Simulation summary

Fe2VO5 (space group C2/c), transition: Néel | r2SCAN+U fit to orders | θ$_{CW}$ (fit to energies of magnetic configurations): -177 K | spin-wave bandwidth (total-energy mapping method): 61 meV | magnon speed from a fit to the energies of magnetic configurations: 14.8 km s⁻¹
MnCuAsS (space group Cmcm), transition: Néel | r2SCAN fit to orders | θ$_{CW}$ (fit to energies of magnetic configurations): -437 K
LiCr$_{15}$O$_{16}$ (space group Pmmm), transition: Curie | r2SCAN+U fit to orders | θ$_{CW}$ (fit to energies of magnetic configurations): -923 K | spin-wave bandwidth (total-energy mapping method): 150 meV
CsCoO$_{2}$ (space group C2/c), transition: Néel | r2SCAN+U fit to orders | θ$_{CW}$ (fit to energies of magnetic configurations): -1297 K | spin-wave bandwidth (total-energy mapping method): 151 meV | magnon speed from a fit to the energies of magnetic configurations: 51.8 km s⁻¹
Rb$_{2}$NiF$_{5}$ (space group P4/mmm), transition: Néel | r2SCAN+U fit to orders | θ$_{CW}$ (fit to energies of magnetic configurations): -293 K | spin-wave bandwidth (total-energy mapping method): 145 meV | magnon speed from a fit to the energies of magnetic configurations: 88.1 km s⁻¹
LiMn$_{5}$O$_{6}$ (space group C222), transition: Curie | r2SCAN+U fit to orders | θ$_{CW}$ (fit to energies of magnetic configurations): -787 K
Mn$_{3}$Br$_{5}$ (space group Pm), transition: Curie | r2SCAN+U fit to orders | θ$_{CW}$ (fit to energies of magnetic configurations): -303 K
Mn$_{3}$Fe$_{2}$O$_{2}$F$_{8}$ (space group P4$_{2}$/mnm), transition: Curie | r2SCAN+U fit to orders | θ$_{CW}$ (fit to energies of magnetic configurations): -462 K | spin-wave bandwidth (total-energy mapping method): 79 meV | spin-wave stiffness constant from a fit to the energies of magnetic configurations: 275 meV Å²
Li$_{5}$Cr$_{3}$O$_{8}$ (space group P1), transition: Curie | r2SCAN+U fit to orders | θ$_{CW}$ (fit to energies of magnetic configurations): 186 K | spin-wave bandwidth (total-energy mapping method): 93 meV | spin-wave stiffness constant from a fit to the energies of magnetic configurations: 27 meV Å²
Ni$_{4}$CoO$_{5}$ (space group I4/m), transition: Néel | r2SCAN+U fit to orders | θ$_{CW}$ (fit to energies of magnetic configurations): -346 K | spin-wave bandwidth (total-energy mapping method): 131 meV | magnon speed from a fit to the energies of magnetic configurations: 37.0 km s⁻¹
iron(III) arsenate (space group I4$_{1}$md), transition: Néel | r2SCAN+rVV10 fit to orders | θ$_{CW}$ (fit to energies of magnetic configurations): -764 K | spin-wave bandwidth (total-energy mapping method): 49 meV | magnon speed from a fit to the energies of magnetic configurations: 12.1 km s⁻¹
rhombohedral LaFeO3 (space group R-3c), transition: Néel | r2SCAN+U fit to orders | θ$_{CW}$ (fit to energies of magnetic configurations): -1078 K | spin-wave bandwidth (total-energy mapping method): 95 meV | magnon speed from a fit to the energies of magnetic configurations: 32.4 km s⁻¹; vs experiment: LaFeO3 (Pnma): Curie-Weiss temperature -2000 K (very approximate, Curie-Weiss law poorly obeyed)
AcMoO3 (space group Pnma), transition: Néel | r2SCAN+U fit to orders | θ$_{CW}$ (fit to energies of magnetic configurations): -498 K | spin-wave bandwidth (total-energy mapping method): 83 meV | magnon speed from a fit to the energies of magnetic configurations: 30.4 km s⁻¹
palladium difluoride (space group Pa-3), transition: Néel | r2SCAN fit to orders | θ$_{CW}$ (fit to energies of magnetic configurations): -495 K | spin-wave bandwidth (total-energy mapping method): 85 meV
Fe$_{2}$TeF$_{4}$ (space group I4/mmm), transition: Néel | r2SCAN+U fit to orders | θ$_{CW}$ (fit to energies of magnetic configurations): -1002 K | spin-wave bandwidth (total-energy mapping method): 93 meV | magnon speed from a fit to the energies of magnetic configurations: 43.1 km s⁻¹
Mn$_{12}$F$_{23}$ (space group Imm2), transition: Curie | r2SCAN+U+rVV10 fit to orders | θ$_{CW}$ (fit to energies of magnetic configurations): -23 K